DFT results

With HSE06, we obtain for tetragonal Ti$_4$WCo$_5$ in P4/mmm, tetragonal (remark: doubtful) a spin polarization near E$_F$ of 31.23 %.
Calculations on hexagonal Mo$_2$Co$_3$Ag in P$\bar{6}$m2, hexagonal (on the lattice of Mo2Co3Ni) with PBEsol (remark: doubtful: the cells may be in different spin or electronic states, so their differences needn't come from the stated change) yield a spin polarization near E$_F$ of -4.44 % and a highest spin magnetic moment among all atomic sites of 0.419 μ_B.
Calculations on L12 NiPt$_3$ in Pm$\bar{3}$m, cubic with r2SCAN+rVV10 (remark: doubtful) yield a spin polarization near E$_F$ of -47.44 %.
Calculations on tetragonal Mn$_2$Ru$_4$Al$_3$In$_3$ in I4/mmm, tetragonal (on the lattice of Mn2Fe4Al3In3) with PBEsol (remark: doubtful: it relaxed to a cell whose proportions differ from the given one's by over 8%) yield a spin polarization near E$_F$ of -12.09 %.
Calculations on CrFeCoSn in F-43m with PBEsol (remark: doubtful: two programs disagree under PBEsol) yield a spin polarization near E$_F$ of -2.63 %.
Calculations on orthorhombic Pt$_2$Rh$_3$Au$_4$ in Fmm2, orthorhombic with LDA yield a spin polarization near E$_F$ of -7.78 % and a highest spin magnetic moment among all atomic sites of 0.427 μ_B.
Calculations on orthorhombic CoCuAu$_8$ in Cmmm, orthorhombic with r2SCAN+rVV10 (remark: not the ground state) yield a spin polarization near E$_F$ of -0.85 % and a highest spin magnetic moment among all atomic sites of 1.946 μ_B.
With HSEsol, we obtain for orthorhombic Eu$_2$Rh$_4$AsP$_3$ in Amm2, orthorhombic a spin polarization near E$_F$ of 20.40 % and a highest spin magnetic moment among all atomic sites of 6.874 μ_B.
With HSE06, we obtain for TiNb2CN2 in P3m1 a spin polarization near E$_F$ of 42.19 %, a Voigt–Reuss–Hill shear modulus of 169.7 GPa, a Young's modulus E in the Hill approximation of 428.9 GPa, an elastic modulus C$_{11}$ of 577.2 GPa, an elastic modulus C$_{12}$ of 179.9 GPa and an elastic modulus C$_{13}$ of 103.2 GPa.
With r2SCAN, we obtain for TiNb2Au9 in P-3m1 a spin polarization near E$_F$ of 25.34 %.
With PBEsol, we obtain for the erbium iron silicide ErFe2Si2 in No. 139 (+2% (001) biaxial strain, out-of-plane dimension fixed) a spin polarization near E$_F$ of -73.86 %, a highest spin magnetic moment among all atomic sites of 2.623 μ_B, an E$_{strained}$ − E$_{unstrained}$ of -8.393 meV per atom and an average in-plane stress (σ$_{xx}$ + σ$_{yy}$)/2 (tensile > 0) of 6.019 GPa.
Calculations on cubic Mn$_2$CoSn in F$\bar{4}$3m, cubic with MS-PBEl (remark: doubtful: the run may have ended in a false, metastable or unconverged electronic or spin state) yield a spin polarization near E$_F$ of -43.27 % and a highest spin magnetic moment among all atomic sites of 3.711 μ_B.
Calculations on monoclinic Na$_2$TiCrSe$_4$ in P2/m, monoclinic with optB88-vdW yield a spin polarization near E$_F$ of 95.26 % and a highest spin magnetic moment among all atomic sites of 3.169 μ_B.
Calculations on tetragonal GdSnC in P4/nmm, tetragonal with r2SCAN (remark: doubtful) yield a spin polarization near E$_F$ of 7.71 %.
Calculations on Ni2CuAg5 in P2/m with r2SCAN (remark: doubtful) yield a spin polarization near E$_F$ of -43.76 %.
With HSE06, we obtain for MnSb2 in I4/mcm (remark: doubtful) a spin polarization near E$_F$ of 5.70 %.
With r2SCAN+rVV10, we obtain for Ca2HfVN4 in P2/m (on the lattice of Ca2HfTaN4) a spin polarization near E$_F$ of 91.95 % and a highest spin magnetic moment among all atomic sites of 0.928 μ_B.
Calculations on tetragonal La$_4$Ni$_3$O$_8$ in I4/mmm, tetragonal with r2SCAN (remark: doubtful: two programs disagree under PBEsol) yield a spin polarization near E$_F$ of -27.49 %.
Calculations on orthorhombic CrIr$_5$ in Cmmm, orthorhombic with r2SCAN yield a spin polarization near E$_F$ of 22.97 %.
Calculations on Ni7Cu in Fm-3m with HSE06 yield a spin polarization near E$_F$ of -18.38 % and a highest spin magnetic moment among all atomic sites of 1.114 μ_B.
Calculations on hexagonal Nd$_2$PtPdP$_2$ in P$\bar{6}$m2, hexagonal (on the lattice of La2PtPdP2) with PBEsol yield a spin polarization near E$_F$ of 92.17 % and a highest spin magnetic moment among all atomic sites of 3.203 μ_B.
Calculations on trigonal CaCo$_2$O$_6$ in P$\bar{3}$1m, trigonal (+2.25% uniaxial strain along [11-20], other dimensions held) with r2SCAN yield a spin polarization near E$_F$ of -100 %, a highest spin magnetic moment among all atomic sites of 1.102 μ_B and a uniaxial stress (+ tensile, − compressive) of 5.241 GPa.
With PBEsol, we obtain for cubic LiBa$_2$TiO$_6$ in Fm$\bar{3}$m, cubic (on the lattice of LiBa2RuO6) a spin polarization near E$_F$ of -98.52 %.
With PBEsol, we obtain for hexagonal Sc$_2$Ni$_2$Te in P$\bar{6}$m2, hexagonal (on the lattice of Y2Ni2Te) a spin polarization near E$_F$ of -2.63 % and a highest spin magnetic moment among all atomic sites of 0.051 μ_B.